Calculated properties

1. O$_4$PtSn [I4$_1$md]: G₀W₀@r²SCAN, before the exciton theoretical fundamental gap from G0W0 without electron–hole interaction 2.53 eV
2. PPbSc$_2$ [R-3m]: DFT (r2SCAN) ΔH$_f$ -1.13 eV atom⁻¹
3. CuNaS$_3$Ti [Pnma]: hybrid DFT (HSE06) theoretical energy gap 0.93 eV
4. Ge$_4$Hf$_3$Sc$_2$(1 0 0) [Pnma]: DFT (r2SCAN) vacuum work function 3.66 eV
5. CoGa$_8$Lu$_2$(1 1 3) [P4/mmm], treated as non-magnetic: DFT (r2SCAN) vacuum work function 4.32 eV
6. Ag$_6$MgSn [P4/mmm]: DFT (PBEsol) net spin moment 0.00 μ_B/atom
7. ClGd$_2$Ni$_2$ [P-6m2], temperature: 300, mass of: Ni, mass: 1.0: Boltzmann equation in r²SCAN+rVV10, with Ni's mass set to 1 mean phonon Γ/ω at 300 K (r2SCAN BTE, atomic mass of one species altered) 5.04 %, off-diagonal share of the phonon thermal conductivity at 300 K from r2SCAN Boltzmann transport with one atomic species assigned a different mass 2.80 %, 4-phonon to total scattering rate ratio τ$_{4ph}$⁻¹/τ$_{tot}$⁻¹ for heat-carrying modes with one element's mass rescaled (phonon BTE, r2SCAN, 300 K) 16.2 %, phonon mean free path at 50% cumulative lattice thermal conductivity at 300 K (BTE, r2SCAN, one element's mass changed) 6.5 nm
8. Al$_3$Ge$_2$PtY$_3$ [P-62m]: DFT (r2SCAN) ΔH$_f$ -0.98 eV atom⁻¹
9. CaCdSn2As4 [I-4]: r²SCAN+rVV10 bulk modulus K 50 GPa
10. Cd$_3$MgSe$_4$(1 0 3) [I-42m]: DFT (r2SCAN) surface energy γ 0.58 J m⁻²
11. 1T-Cl$_2$V [P-3m1]: r²SCAN+rVV10 bulk modulus K 25 GPa; vs expt.: bulk modulus 22.5 GPa
12. LaMoGe3 [P63/mmc]: DFT (r2SCAN) volume per atom 19.9 Å³ per atom